Calculated properties

| Formula | Space group | Theory | Remark | Pugh's ratio B/G | Longitudinal speed of sound [km/s] | Transverse elastic wave velocity v<sub>t</sub> [km/s] | Mean acoustic wave velocity [km/s] | θ<sub>Debye</sub> [K] | Lower limit of lattice thermal conductivity [W/m-K] |
|---|---|---|---|---|---|---|---|---|---|
| CaNi<sub>2</sub>Sn<sub>2</sub> | C2/m, monoclinic | r2SCAN meta-GGA | metallic, and in good metals electrons carry most of the heat | 3.84 | 3.98 | 1.75 | 1.98 | 216 | 0.56 |
| Ba<sub>5</sub>Ge<sub>2</sub>Te<sub>2</sub> | Cmce, orthorhombic | r2SCAN+rVV10 | - | 1.78 | 3.26 | 1.85 | 2.05 | 182 | 0.34 |
| AsOF | Pna2<sub>1</sub>, orthorhombic | r2SCAN+rVV10 | - | 1.46 | 2.49 | 1.49 | 1.65 | 194 | 0.48 |
| Sc<sub>3</sub>Ir<sub>4</sub>Al<sub>8</sub> | Fm-3m, cubic | r2SCAN meta-GGA | metallic, and in good metals electrons carry most of the heat | 1.86 | 5.89 | 3.30 | 3.67 | 437 | 1.1 |